Simulation summary

r2SCAN molecular dynamics run on Si(111), with one CH3 on each top Si atom, recoil ejection of Si(CH3) from the surface, kick along the outward normal to the group Si(CH3) as a whole, which has 3 Si-Si bonds to the surface and whose Si lies 2.30 Å below the highest atom, 1.15 nm² cell at 0 K (remark: not checked against measurements) finished: estimated outward kinetic energy of the ejected Si(CH3) after a recoil of 8.971 eV = 0.44 eV, estimated outward kinetic energy of the ejected Si(CH3) after a recoil of 9.606 eV = 1.15 eV
rev-vdW-DF2 run on cyclo[CH(O)CHCH2CH2CHCH]* + O* → cyclo[CH(O)CHCH2CHCHCH]* + OH* on Rh(211) finished: d(C–H) at the transition state for the bond being cleaved = 1.41 Å, d_TS(H-O), forming bond = 1.20 Å, imaginary frequency of the transition state (magnitude, rigid slab) = 1510 cm^-1, transition-state net Bader charge of the adsorbate = -1.12 e, change in forward activation energy on including zero-point energy = -0.16 eV
PBE0-D3(BJ)/SMD//B3LYP-D4 run on the aqueous cleavage of the Si-O bond of Si(NHSiH3)2(OH)-OSiH3 (a cluster model of silicon oxynitride) by HF, 3 further explicit waters, etchant at 1 mol/L, associative path (remark: this method missed its lab check) finished: Gibbs energy change ΔG for forming the prereaction complex from the separated reactants at 25 °C = 29.2 kJ/mol, first transition-state Gibbs energy referenced to infinitely separated reactants (silicon–fluorine bond formation and 2 hydrogen transfers, 25 °C) = 55.4 kJ/mol, G_rel of the 1st intermediate (adduct, T = 25 °C, referenced to separated reactants) = 43.2 kJ/mol, ΔG(separated reactants → adduct Int2) at 25 °C = 44.6 kJ/mol, Gibbs energy ΔG of the Si–O bond-breaking transition state TS3 at 25 °C referenced to infinitely separated reactants = 48.9 kJ/mol, relative Gibbs energy of the post-reaction complex (25 °C, separated reactants as zero) = 15.3 kJ/mol
r2SCAN-D4//PBE0-D3(BJ) run on the gas-phase reaction CH3NCCH2 → CH2CN + CH3 finished: reaction enthalpy Δ_rH at T = 298 K = 202.2 kJ/mol
r2SCAN-D4//ωB97X-D3(BJ) run on the gas-phase addition WOCl4 + SiH4 → W(SiH3)(OH)Cl4 (remark: not checked against measurements) finished: activation enthalpy at 298 K relative to the separated reactants on the singlet surface = 188.3 kJ/mol
PBE0-D3(BJ) on r2SCAN+rVV10 geometries run on amorphous fluorinated silicon oxide (SiOF) with 7 at.% fluorine (simulation cell Si36F8O68), reaction Si-F + HF → Si-F + HF of one molecule with one Si-F bond, at one 1.58 Å bond picked as typical, with the attacked Si bonded to F at 1.58, O at 1.60, O at 1.60 and O at 1.61 Å, and the leaving F to 1 Si (remark: not checked against measurements; the glass is a bond-switching model) finished: reactant complex energy with respect to the isolated molecule and the empty glass = -0.27 eV
r2SCAN+rVV10 run on wurtzite AlN with 16.7% Ca and 16.7% Zr on the cation sublattice, (0001) film at 0% biaxial strain, one quasi-random Al32Ca8Zr8N48 cell, single domain (remark: not checked against measurements) finished: stiffness tensor element c11 = 267 GPa, stiffness tensor element c12 = 132 GPa, stiffness tensor element c13 = 116 GPa, stiffness tensor element c33 = 220 GPa, stiffness tensor element c44 = 80 GPa
LAK on r2SCAN geometries run on amorphous phase of InGaZnO4 (3 K/ps quench), O atom (neighbours Ga at 1.83 Å (which has 4 O), Zn at 1.87 Å (3 O), In at 2.16 Å (4 O); 2.63 Å from the defect) at an O vacancy holding two H (charge +1; as H2; the missing O was bonded to 1 In, 1 Ga and 1 Zn; nearest metals In at 2.1 Å, Zn at 2.4 Å, Zn at 2.9 Å, Ga at 3.0 Å and Ga at 3.2 Å) (remark: not checked against measurements; a learned potential made the glass; it may ionize in a larger cell; this form is never the stable one in HSE06) finished: ¹⁷O isotropic hyperfine coupling constant = -97.0 MHz, ¹⁷O hyperfine coupling A_xx (smallest-magnitude principal value) = -90.0 MHz, principal ¹⁷O HFCC (middle in magnitude) = -90.0 MHz, ¹⁷O hyperfine principal value (largest in magnitude) = -111 MHz
ωB97M-V//ωB97X-D3(BJ) run on gas-phase ion-pair formation e⁻ + SiMe2F(NHSiMe3) → SiMeF(NHSiMe3)⁺ + CH3⁻ + e⁻ (remark: not checked against measurements) finished: 0 K thermochemical limit for the reaction = 9.97 eV
r2SCAN meta-GGA run on H interstitial in amorphous In-Ga-Zn-O (In:Ga:Zn = 4:2:3), charge -1, with H bonded to In at 1.82 Å, In at 2.03 Å, Ga at 2.15 Å, and 2.24 Å from the nearest O (remark: a learned potential made the glass; this method's wavenumbers just missed their lab check) finished: maximum harmonic vibrational wavenumber of H = 1541 cm^-1, net atomic charge of H from Bader analysis = -0.47 e
r2SCAN+rVV10 run on Ge(100)-(2×1), with one Cl on each dimer atom, etch step (*Ge)2(*GeCl)GeCl + HF(g) → (*Ge)2(*GeCl)GeF + HCl(g) (HF replacing Cl), 1.28 nm² cell (remark: its k-points omit Γ, so the gap may be too wide) finished: calculated E_g of the thin slab before reaction, surface states included = 1.32 eV, calculated transition-state bandgap of the thin slab with surface states = 1.29 eV, calculated HOMO–LUMO gap of the thin slab after the step (including surface states, any gaseous product removed) = 1.32 eV
GGA-PBEsol run on Er-substituted wurtzite AlN (41.7% cation-site substitution), stress-free, one quasi-random Al28Er20N48 cell, uniform polarization reversal through the layered hexagonal structure (remark: the same calculation in r2SCAN+rVV10 missed its lab check; real films switch at far lower fields) finished: forward intrinsic coercive field (maximum-slope estimate from the switching path) = 12.6 MV/cm, theoretical intrinsic coercivity from the steepest slope of the polarization-reversal path, backward = 15.1 MV/cm
r2SCAN meta-GGA run on B11 AuTi, r2SCAN structure finished: ⟨v_F⟩ = 4.74 ×10⁵ m/s
r2SCAN-D4/SMD//B3LYP-D4 run on aqueous cleavage of the Sb-O bond of Sb(OH)2-OSb(OH)2 (a cluster model of the native oxide of a III-V compound of Sb) by H3PO4, 3 further explicit waters, etchant at 1 mol/L, associative path (remark: this method missed its lab check; the change with temperature is unreliable) finished: common logarithm of the transition-state theory (TST) rate per bond per second in 1 molar etchant at 80 °C = 9.5, common logarithm of the transition-state theory (TST) rate per bond per second in 1 molar etchant at 160 °C = 7.9
CCSD(T)//ωB97X-D3(BJ) run on unimolecular gas-phase decomposition of Zr(SH)4 to Zr(SH)3 + SH (remark: not checked against measurements) finished: bond dissociation energy at 0 K = 3.82 eV
PBE0-D3(BJ)//ωB97X-D3(BJ) run on gas-phase reaction HfI4 + cyclo[NHSiH2NHSiH2] → Hf(NHSiH2NHSiH2I)I3, second reactant: a molecular model of a silazane ring of two Si; surface modeled: silicon nitride (remark: not checked against measurements; a structure keeps a stray imaginary mode) finished: activation enthalpy at 298 K relative to the separated reactants on the singlet surface = -23.8 kJ/mol